Compound; Symmetry; System; Functional; Result; measured
SrLa4ON4; I4; wavelength: 193, thickness: 1000, diameter: 30, bias: 2, gap: HSE06, bands: semilocal; HSE06, with r²SCAN's spin-orbit correction; calculated bandgap of the photodiode absorber 1.41 eV; -
Hf4C3Sb; P6_3/mmc, #194; -; r2SCAN meta-GGA; magnetization M 0.00 μ_B/atom; -
zinc-blende BeSe; -; -; Boltzmann equation in r²SCAN; "coherence fraction κC/(κP + κC) at room temperature from r2SCAN BTE calculations 0.34 %; κph anisotropy ratio (max/min, 300 K, r2SCAN-BTE) 1.00; minimum over directions of the lattice thermal conductivity κl at room temperature from r2SCAN Boltzmann transport 99.84 W/mK; average frequency-normalised phonon linewidth at room temperature (Boltzmann transport, r2SCAN) 0.20 %; avg. lattice thermal conductivity (LTC) at room temperature with the r2SCAN meta-GGA 99.8 W/mK"; -
HfZr2Ni; Cmcm; -; r2SCAN meta-GGA; bulk modulus B0 112 GPa; -
FeAlTiO5; Cmc21; -; r²SCAN+U; "maximum local magnetic moment 3.88 μ_B; μ0M 0.00 T; energetic preference for ferromagnetism over the lowest-lying alternative ordering -95 meV per magnetic atom"; -
Ba4VN4; P-1, #2; temperature: 600, bands: hse06, doping: 19; Boltzmann transport at a constant relaxation time (r²SCAN's bands fitted to HSE06's, with spin-orbit coupling); "thermopower at n = 10¹⁹ cm⁻³ and T = 600 K within the constant scattering time approximation -362 uV/K; conductivity mass of electrons (n = 10¹⁹ cm⁻³, T = 600 K) 1.18 m_0; complexity factor at 600 K under 10¹⁹ cm⁻³ electron doping 1.7; (S²σ)_max for electron doping (CRTA, τ = 10 fs, T = 600 K) 18.9 μW/(cm K²); maximum n-type power factor along the best axis at 600 K (τ = 10 fs) 28.3 μW/(cm K²); n-type power factor anisotropy at 600 K (best-axis peak over worst-axis value at the same doping) 2.2"; -
ScTi3N4; R-3m; -; r2SCAN meta-GGA; calculated electronic band gap 0.00 eV; -
CsHgTl4; P-6m2, #187; -; r2SCAN meta-GGA; magnetization M 0.00 μ_B/atom; -
Ho3WO7; C222_1, #20; -; HSE06, on the structure from r²SCAN+U; high-frequency dielectric constant ε∞ 4.22; -
cubic spinel ZnIn2S4; -; -; r2SCAN meta-GGA; "mass per unit volume 4.67 g/cm³; formation energy with respect to competing phases 0 meV atom⁻¹; cohesive energy Ec 3.40 eV/atom"; density 4.74 g/cm³ (spinel, prepared at 40 kbar and 670 K, quenched)
ZrGe2; Cmcm, #63; -; r2SCAN meta-GGA; "ratio of the second-largest to the largest principal plasma energy 0.99; flat-surface solar absorptance 43 %; visible light transmittance of a film 10 nm thick 17 %; plasmonic quality factor −ε1/ε2 at 633 nm 0.00; reflectance at 633 nm 57 %; reflectance contrast between polarisations at 633 nm 6 points"; -
HgCd2Te3; Cmc2_1, #36; -; r²SCAN+rVV10; bulk modulus B0 43 GPa; -